Calculated properties

When the (010) facet of PbCl2-type BaCl2 (4.7 Å film) is calculated with DFT-PBEsol, the E_vac − E_CBM is 2.15 eV.

When a Mn atom occupying a Fe lattice site (Mn_Fe) in tetragonal FeGa3 (P42/mnm, no. 136) (12.5% Mn) is calculated with DFT-PBEsol, the lattice parameter a is 6.197 Å, the unit cell dimension c is 6.517 Å, the average distance from the impurity site to the 9 nearest atoms is 2.449 Å and the relative change in mean atomic volume is 0.399 %.

When the (100) surface of SrZrO3 (Pnma) (5.8 Å film) is calculated with PET-MAD-S 1.6 (machine-learned potential), the specific surface energy is 1.23 J/m^2.

When the (11-20) facet of rhombohedral Na2TaNbO6 (R-3, no. 148) (5.5 Å film) is calculated with WC, the E_vac − E_CBM is 2.38 eV.

When tetragonal HfO2 is calculated with DFT-PBEsol, the Γ-point frequency of the computational cell's topmost phonon branch is 701.9 cm-1.

We ran LAK on monoclinic HfTiGe2Si2 (C2, no. 5) and found that its density of states within about 0.4 eV of the Fermi energy is 0.311 states/eV per atom.

We ran rev-vdW-DF2 on the (101) facet of tetragonal PtS (P42/mmc, no. 131) (18.1 Å film) (remark: doubtful: it includes the strain energy of another functional's geometry) and found that its specific surface energy is 1.02 J/m^2.

When an Al atom occupying a Sn lattice site (Al_Sn) in tetragonal ordered Sn0.5Ge0.5Se2 (I-4, no. 82) (12.5% Al) is calculated with DFT-PBEsol (remark: doubtful: the moment doesn't fit the electron count, so bands are partly filled on this k-mesh), the net spin magnetisation per cell is 0.602 Bohr magnetons and the max. atomic spin moment ms is 0.020 Bohr magnetons.

We ran DFT-PBE on an atomically thin sheet of Ga3TeS2 and found that its calculated Eg is 1.67 eV.

We ran AM05 on monoclinic Ga4ScAlN6 (Cm, no. 8) (remark: doubtful: it includes the strain energy of another functional's geometry) and found that its E_form is -0.82 eV per atom.

We ran SevenNet-l3i5 (machine-learned potential) on an atomically thin sheet of BaSrBi4O8 and found that its E_form is -1.71 eV per atom.

When the (111) facet of fcc Co (6.1 Å film) is calculated with DFT-PBE, the average nearest-neighbor distance is 2.466 Å, the extent of the slab's atomic coordinates along the surface normal is 4.003 Å and the shortest interatomic contact is 2.466 Å.

When an atomically thin sheet of ordered FeSe0.75S0.25 is calculated with DFT-PBE (remark: doubtful), the electron work function is 4.40 eV.

We ran DFT-PBEsol on the (11-20) surface of In5P2As3 (R3m) (6.4 Å film) and found that its average nearest-neighbor distance is 2.571 Å, its extent of the slab's atomic coordinates along the surface normal is 4.838 Å and its shortest interatomic contact is 2.515 Å.

We ran DFT-PBEsol on monoclinic Ba2LaSbO6 (C2/m, no. 12) and found that its E_form is -2.68 eV per atom.

We ran DFT-PBEsol on GeSn3O8 (R3m) and found that its calculated Eg is 1.60 eV.

We ran LDA (VWN) on the (111) facet of L12 Pt3Zn (Pm-3m, no. 221) (8.9 Å film) (remark: doubtful: it includes the strain energy of another functional's geometry) and found that its specific surface energy is 1.88 J/m^2.

When monoclinic NiPdPt2Co4O8 (C2/m, no. 12) is calculated with DFT-PBE, the density of states within about 0.4 eV of the Fermi energy is 0.368 states/eV per atom, the spin polarization around the Fermi energy is -1.60 % and the ΔH_mix relative to PdPtCo2O4 (P2/m) and NiPtCo2O4 (P2/m) is -0.957 meV atom⁻¹.

When the (001) facet of orthorhombic WCr2Si6 (C222, no. 21) (12.8 Å film) is calculated with DFT (LDA) (remark: doubtful: it includes the strain energy of another functional's geometry), the specific surface energy is 2.22 J/m^2.

We ran DFT (LDA) on the (010) surface of InGa3AsPSb2 (Cm) (6.3 Å film) and found that its ionization potential is 4.98 eV.

We ran r2SCAN+D3(BJ) on an atomically thin sheet of trigonal SiSSe (P3m1, no. 156) (2 layers) and found that its average nearest-neighbor distance is 2.368 Å, its out-of-plane distance between the outermost atoms is 8.757 Å and its mean layer spacing is 6.025 Å.

We ran r2SCAN+rVV10 on the (110) surface of TiNiCuZn (P4mm) (4.3 Å film) (remark: doubtful: it includes the strain energy of another functional's geometry) and found that its specific surface energy is 1.75 J/m^2.

We ran DFT-PBE on a Ta atom occupying a Hf lattice site (Ta_Hf) in orthorhombic HfVO4 (Cmmm, no. 65) (1 in 4) (remark: doubtful: it includes the strain energy of another functional's geometry) and found that its energy of substitution is 1.19 eV.

We ran DFT-PBEsol on trigonal PbGe11 (P3m1, no. 156) and found that its lattice parameter a is 4.058 Å and its unit cell dimension c is 20.31 Å.